ZnSc2InN (P4/mmm), on the lattice of MgSc2InN by HSE06 hybrid DFT => N(E) within ~0.2 eV of E<sub>F</sub> 0.161 states/eV per atom